Computed values

Compound  Space group  System  Functional  Remark  Result
MoRu2Ni  P4/mmm  on the lattice of NbRu2Ni  r2SCAN  -  calculated band gap 0.00 eV
AuCl3  P21/c, No. 14  shear strain of +4.5% between the [001] and [010] directions  HSE06+D3(BJ)  -  energy at which optical absorption first reaches 10 per micrometre 2.806 eV; spectral reflectance at 589 nm 16.86 %; optical constant n at 589 nm 2.393; extinction coefficient k at 589 nm 0.000; optical constant n at 193 nm 0.935; extinction coefficient k at 193 nm 0.230
Os2Pu  Fd-3m, No. 227  -  optB88-vdW+SOC  -  mean density of states in a window of roughly ±0.2 eV centred on E_F 1.963 states/eV per atom; maximum site-projected spin moment 4.133 μ_B; magnitude of the largest atomic orbital magnetic moment 2.253 μ_B
MgCo2F6  P-31m  -  HSE06  -  magnetization M 0.67 Bohr magnetons per atom
ordered In0.25Al0.5Ga0.25As0.5P0.5  Cm, No. 8  -  PBEsol  -  energy at which optical absorption first reaches 10 per micrometre 2.389 eV; spectral reflectance at 589 nm 35.68 %; optical constant n at 589 nm 3.951; extinction coefficient k at 589 nm 0.242; optical constant n at 193 nm 1.165; extinction coefficient k at 193 nm 2.559
Fe6SnSi  P4/mmm  +3.6% uniaxial strain along [110], other dimensions held  PBEsol  doubtful  E_strained − E_unstrained 10.34 meV per atom
CuCaAsF  P4/nmm, No. 129  -  PBEsol  -  lowest zone-center optical phonon frequency (negative if imaginary) 89.38 cm^-1
TiLi2Ag2S4  I-42m, No. 121  -  PBEsol  -  static dielectric constant κ 8.1
Zn6S3Se2Te  R3m  +1.5% shear strain between [0001] and [1-100]  Stillinger-Weber (force field)  -  E_strained − E_unstrained 0.457 meV per atom; shear stress 0.445 GPa
AgNiCo3Nb  Cm, No. 8  Cm site ordering, fraction of unlike pairs = 42%  HSE06  -  mean density of states in a window of roughly ±0.4 eV centred on E_F 0.373 states/eV per atom; spin polarization P close to the Fermi level -7.96 %; maximum site-projected spin moment 2.043 μ_B
YScSe  P4/nmm  -1.6% biaxial strain in the (001) plane  r2SCAN  -  mean density of states in a window of roughly ±0.2 eV centred on E_F 0.738 states/eV per atom; E_strained − E_unstrained 6.418 meV per atom; half-trace of the in-plane stress tensor (compression negative) -2.962 GPa
Ba2TiRuO6  P4/mmm  P4/mmm order with 33% unlike pairs  HSE06  -  mean density of states in a window of roughly ±0.4 eV centred on E_F 0.293 states/eV per atom
Co3AuIn5Sn3  Cm  -  HSE06  -  enthalpy of formation 0.10 eV atom⁻¹
Pt2Co  I41/amd, No. 141  ferromagnetically ordered  PBEsol  -  calculated band gap 0.00 eV
FeRbF6  R-3m, No. 166  parallel (FM) spin order  EV93  -  magnetization M 0.38 Bohr magnetons per atom
Cu3CoFe4B4  Amm2, No. 38  -  r2SCAN  -  mean density of states in a window of roughly ±0.4 eV centred on E_F 0.396 states/eV per atom; spin polarization P close to the Fermi level -34.46 %; maximum site-projected spin moment 2.578 μ_B
Rb2CdGeSe4  I-4  +3% shear strain between [100] and [001]  r2SCAN0  -  calculated direct band gap 3.383 eV
L12 Cu3Pd  Pm-3m, No. 221  -  HSE12s  -  polycrystalline shear modulus in the Voigt-Reuss-Hill approximation 37.58 GPa; VRH-averaged elastic modulus E 102.8 GPa; c11 150.2 GPa; c12 119.5 GPa; c44 67.41 GPa; Poisson's ratio ν_H in the Hill approximation 0.368
Cu2FeGeSe4  Pmn21  -  PET-OMat-S (machine-learned potential)  not the ground state  enthalpy of formation -0.21 eV atom⁻¹
spinel Ge2SiN4  -  -  HSE06@PBE  -  calculated band gap 2.94 eV
ordered PbS0.4Se0.2Te0.4  I4mm, No. 107  -  PBEsol  -  mean atomic volume 29.8 Å³ per atom
MgHf2B6  P6/mmm  -  PET-OMat-S (machine-learned potential)  -  bulk modulus B_0 214 GPa
ordered Si0.5Ge0.125Sn0.375  P3m1, No. 156  +0.8% (0001) biaxial strain  WC  -  calculated band gap 0.00 eV
SrRaSTe  R3m, No. 160  cell parameters taken from BaSrSTe  PBEsol  -  c13 37.76 GPa; c33 68.77 GPa; c44 37.47 GPa; Poisson's ratio ν_H in the Hill approximation 0.284; v_L (polycrystal) 3.668 km/s; S-wave velocity of the polycrystalline material 2.014 km/s